Ba2TiS3Se [#71] was studied in DFT (PBEsol), where its volume equals 25.5 Å³/atom.

Within r2SCAN meta-GGA, Mg4Ag3Sn(11-20) [#166] (11.8 Å thick layer) is found to have a surface energy of 0.73 J/m2.

Within MEAM (force field), MnFe8 [#139] is found to have an elastic constant C44 of 113.7 GPa, a Poisson's ratio (Hill average) of 0.287, a longitudinal speed of sound in a polycrystal of 5.954 km/s, a transverse speed of sound in a polycrystal of 3.253 km/s and an elastic Debye temperature of 474.5 K.

A neutral Ge interstitial in Fr2GeAs2 [C2/c] (30-atom cell) was studied in r2SCAN meta-GGA, where its computed widest gap near the Fermi level equals 0.738 eV and its computed gap between filled and empty levels equals 0.738 eV.